DFT results

Cu₂MgO₄ (copper magnesium oxide) [Fd-3m] by r²SCAN => largest atomic moment 1.04 μB, magnetisation 0.65 T, lead of parallel spins over the best other order 9 meV per magnetic atom
Hf₃S₅ (hafnium sulfide) [R-3m] by r²SCAN+rVV10 => energy of formation -1.80 eV/atom